First-principles data

HSE06 ΔSCF on r2SCAN+rVV10 geometries gives a Cl atom (in Cl3HHfInO2; bonded to Hf; accepting 2 H bonds from O) of the adsorbed product of the step In-O-H* + HfCl4 → In-O-HfCl3* + HCl (earlier: InMe3 binds at O-H and loses Me as CH4, then H2O replaces the grafted group's Me with OH, releasing CH4 (twice)) on α-cristobalite SiO2 (101) with silanol number αOH = 4.9 nm⁻² (single silanols) (coverage 0.61 per nm²) (remark: not checked against measurements; the product may have lower forms) a Cl 2p3/2 binding energy shift relative to Cl bonded to Hf in gas-phase HfCl4 of -1.20 eV.

RPBE ΔSCF on r2SCAN+rVV10 geometries gives a Cl atom (bonded to 3 Ru of the surface) of adsorbed atomic Cl on Ru(0001), with a quarter layer of O in hcp hollows (2×2) (coverage 0.99 per nm²) (remark: not checked against measurements) a Cl 2p3/2 core-electron binding energy shift (ΔCEBE) relative to Cl bound to H in an isolated HCl molecule once the adsorbate-free substrate's work function is added of -3.60 eV.